Task: estimate the r²SCAN result for the (116) surface of CdSiSb2 (I-42d).
Answer: surface energy 0.53 J/m²

Task: estimate the phonons at Γ and the response to a field (r²SCAN+rVV10) result for BaSn3S4 (Pm, monoclinic).
Answer: static permittivity, as AMSET was given it 24.3 and polar phonon's effective energy 25 meV

Q: What does r²SCAN give for Pb2TiO4 (P42/mbc)?
A: The calculated Kane energy of the transition across the least direct gap is 0.00 eV.

Task: estimate the r²SCAN result for VB3 (R-3m, rhombohedral).
Answer: shear modulus 161 GPa and Young's modulus 392 GPa

Q: What does r²SCAN+U give for MnAlF5 (Cmcm, orthorhombic)?
A: The density is 3.47 g/cm³ and the energy above competing phases is 12 meV/atom.
When MnAlF5 (Ama2) is measured, the density is 3.52 g/cm³ (pycnometry).

Q: What does linear response in r²SCAN give for MoTc2Ga (P4_2/mmc, tetragonal) (spin-orbit: if heavy)?
A: The electron-phonon coupling λ is 0.53.

Task: estimate the r²SCAN+rVV10 result for the (0 0 1) face of copper disulfide (Pnnm, orthorhombic).
Answer: work function 5.22 eV

Task: estimate the r²SCAN result for the (3 1 0) face of LiCa3O (Pm-3m, cubic).
Answer: surface energy 0.56 J/m²

Q: What does r²SCAN give for Ni4Ta2O9 (P-3c1, trigonal)?
A: The energy of formation is -2.08 eV per atom.

Task: estimate the HSE06 result for CuBe2InSe4 (I-42m, tetragonal).
Answer: energy of formation -0.72 eV per atom

Q: What does r²SCAN give for WMnB2 (Amm2, orthorhombic)?
A: The net moment is 0.00 μB per atom.

Task: estimate the r²SCANh result for Ga2Se5 (I4/m, tetragonal).
Answer: calculated least direct gap 2.44 eV, calculated band gap with spin-orbit coupling 2.38 eV, density 5.02 g/cm³ and energy above competing phases 57 meV/atom